Simulation summary

* Ga5Zn2Mg4 (P2/m, No. 10): r2SCAN compression modulus 60 GPa
* In2Ba4O (I41/amd, No. 141): r2SCAN distance between the nearest barium and oxygen atoms 2.68 Å, shortest In–In distance 3.58 Å